Calculated properties

According to r²SCAN, the H-Zr pair (H_i–Zr_Sc) in cubic Sc2O3 (charge 0, C1 symmetry, local vibrational mode: the 3rd highest of 3) has a fraction of the mode's kinetic energy localized on the defect's H atom of 0.84, a fraction of the mode's kinetic energy on one O atom 2.45 Å from the defect H atom of 0.03, a fraction of the mode's kinetic energy on one O atom 2.31 Å from the defect H atom of 0.02, a fraction of the mode's kinetic energy on one O atom 2.30 Å from the defect H atom of 0.02, a fraction of the mode's kinetic energy on one O atom 2.29 Å from the defect H atom of 0.02 and an angle of the mode eigenvector to a ⟨111⟩ axis at the defect's hydrogen atom of 6 deg.
According to r²SCAN, the Be-B pair (Be_i–B_Ga) in α-GaN (charge +2, Cs symmetry, local vibrational mode: the 6th highest of 13, mostly of atoms other than the defect's B and Be, in a phonon gap) has a fraction of the mode's kinetic energy localized on the defect's B atom of 0.02.
According to r²SCAN, the O-B pair (O_C–B_Si) in 4H-SiC (4H polytype, charge +1, Cs symmetry, local vibrational mode: the highest of 2, mostly of atoms other than the defect's B and O, in a phonon gap) has a kinetic energy distribution (KED) fraction for one carbon atom 1.64 Å from the defect's boron of 0.28, a kinetic energy distribution (KED) fraction for one carbon atom 1.63 Å from the defect's boron of 0.26, a squared amplitude of the normalized mass-weighted eigenvector on a nearby C atom (larger value of 2 such atoms) of 0.07, a fractional contribution of a nearby carbon atom to the kinetic energy of the mode (lesser of 2 such contributions) of 0.07 and a fraction of the mode's kinetic energy localized on the defect's B atom of 0.03.
At the r²SCAN level, the H-S pair (H_i–S_C) in C in Fd-3m, #227 (charge -1, Cs symmetry, local vibrational mode: the highest of 3, mainly a stretch of S-H) shows a fraction of the mode's kinetic energy localized on the defect's H atom of 0.98, a fraction of the mode's kinetic energy on one S atom 1.28 Å from the defect H atom of 0.02 and an angle of the mode eigenvector to a ⟨111⟩ axis at the defect's hydrogen atom of 0 deg.
At the r²SCAN level, the C-Be pair (C_B–Be_B) in h-BN (at the measured lattice, charge 0, Cs symmetry, local vibrational mode: the only one) (remark: may lie within the host's longitudinal optical band) shows a fraction of the mode's kinetic energy localized on the defect's C atom of 0.36, a fraction of the mode's kinetic energy on one N atom 1.32 Å from the defect C atom of 0.17, a fractional contribution to the mode kinetic energy from a B atom in the neighbourhood of the defect of 0.07, a fraction of the mode's kinetic energy on one N atom 1.38 Å from the defect C atom of 0.04, a fraction of the mode's kinetic energy on one N atom 1.39 Å from the defect C atom of 0.02 and a tilt of the defect C atom's oscillation direction away from the c-axis of 90 deg.
At the r²SCAN level, the H-Na pair (H_i–Na_Sr) in antiferrodistortive SrTiO3 (charge 0, C1 but nearly Cs symmetry, local vibrational mode: the only one, mainly a stretch of O-H) (remark: the perfect host has unstable modes in r2SCAN) shows a fraction of the mode's kinetic energy localized on the defect's H atom of 0.94, a fraction of the mode's kinetic energy on one O atom 0.96 Å from the defect H atom of 0.06 and a tilt of the defect H atom's oscillation direction away from the c-axis of 74 deg.
According to r²SCAN, a substitutional N impurity at the O site (N_O) in theta-Al2O3 (charge +2, at a 3-fold site of O, C1 symmetry, local vibrational mode: the only one, mainly a stretch of O-N) has a fraction of the mode's kinetic energy localized on the defect's N atom of 0.55 and a fraction of the mode's kinetic energy on one O atom 1.40 Å from the defect N atom of 0.42.
According to r²SCAN, a substitutional N impurity at the O site (N_O) in MgO in Fm-3m, #225 (charge +4, Cs symmetry, local vibrational mode: the 3rd highest of 4, mainly a stretch of Mg-N) (remark: may lie within the host's longitudinal optical band) has a fractional contribution to the mode kinetic energy from an O atom in the neighbourhood of the defect of 0.44, a kinetic energy distribution (KED) fraction for one magnesium atom 1.96 Å from the defect's nitrogen of 0.26 and a fraction of the mode's kinetic energy localized on the defect's N atom of 0.10.
At the r²SCAN level, Mg on Hf's site next to S on O's site in monoclinic HfO2 in P21/c (charge +2, at a 3-fold site of O, C1 symmetry, local vibrational mode: the highest of 2, mainly a stretch of O-S) shows a fraction of the mode's kinetic energy on one O atom 1.57 Å from the defect S atom of 0.68 and a fraction of the mode's kinetic energy localized on the defect's S atom of 0.27.
At the r²SCAN level, Al on La's site in hexagonal La2O3 in P-3m1 (charge -1, Cs but nearly C3v symmetry, local vibrational mode: the 2nd highest of 4) shows a fraction of the mode's kinetic energy localized on the defect's Al atom of 0.42, a kinetic energy distribution (KED) fraction for the most strongly contributing of 3 O atoms located 1.79 Å from the defect Al of 0.25, a kinetic energy distribution (KED) fraction for the 2nd most contributing of 3 O atoms located 1.79 Å from the defect Al of 0.14, a kinetic energy distribution (KED) fraction for the 3rd most contributing of 3 O atoms located 1.79 Å from the defect Al of 0.14 and a tilt of the defect Al atom's oscillation direction away from the c-axis of 90 deg.
According to r²SCAN, Ga on Zr's site next to Si on Zr's site in monoclinic ZrO2 in P21/c (charge -1, C1 symmetry, local vibrational mode: the 2nd highest of 3) has a fraction of the mode's kinetic energy localized on the defect's Si atom of 0.33, a fraction of the mode's kinetic energy on one O atom 1.65 Å from the defect Si atom of 0.20, a fraction of the mode's kinetic energy on one O atom 1.67 Å from the defect Si atom of 0.17, a kinetic energy distribution (KED) fraction for the more strongly contributing of 2 O atoms located 1.66 Å from the defect Si of 0.15 and a proportion of the vibrational mode's kinetic energy carried by an O neighbour 1.66 Å away from the Si of the defect (lesser share of 2 such neighbours) of 0.09.
According to r²SCAN, the Al-Ag pair (Al_Zn–Ag_Zn) in wurtzite ZnO in P6_3mc, #186 (charge +1, C1 symmetry, local vibrational mode: the 3rd highest of 8) has a fraction of the mode's kinetic energy localized on the defect's Al atom of 0.38, a kinetic energy distribution (KED) fraction for the more strongly contributing of 2 O atoms located 1.80 Å from the defect Al of 0.30, a proportion of the vibrational mode's kinetic energy carried by an O neighbour 1.80 Å away from the Al of the defect (lesser share of 2 such neighbours) of 0.24 and a tilt of the defect Al atom's oscillation direction away from the c-axis of 31 deg.